First-principles data

Crystal  Space group  Case  Functional  Elastic Debye temperature θ_D [K]
ordered CrCoSi0.5Ge0.5  #187  superlattice period 1 + 1  PET-OMat-S (machine-learned potential)  453.8
OsRuN4  Pmn21  2 + 2 superlattice  r²SCAN  703.5